Calculated properties

crystal & case & functional & remark & result \\
\hline
sublimation Zr2(C6H15NSi)2(NMe2)4(s) → Zr2(C6H15NSi)2(NMe2)4(g) (C6H15NSi has SMILES CC(C)(C)[Si](C)(C)[N-2]) & P21/c molecular crystal with 2 formula units in the primitive unit cell & r2SCAN-D4//rev-vdW-DF2 & the same calculation in rev-vdW-DF2 missed its lab check on differences between like compounds & energy of sublimation in the static-lattice approximation 136.5 kJ mol⁻¹; sublimation enthalpy ΔH_sub at 298 K 133.4 kJ mol⁻¹; D4 dispersion correction to the static sublimation energy 97.6 kJ mol⁻¹ \\
the sublimation PbBr2(s) → PbBr2(g) & chain structure, space group Pnma, 4 formula units per primitive cell & rev-vdW-DF2 & this method missed its lab check on differences between like compounds; this functional's sublimation energies depend on the pseudopotentials & energy of sublimation in the static-lattice approximation 178.5 kJ mol⁻¹; sublimation enthalpy ΔH_sub at 298 K 173.6 kJ mol⁻¹ \\